{"formula": "LiTiON", "sg": "Pmmn", "xc": "HSE06", "calculated lowest direct bandgap [eV]": 2.22}
{"formula": "tetragonal AlCuGeSe4", "sg": "I-4", "xc": "HSE06", "calculated lowest direct bandgap [eV]": 1.45}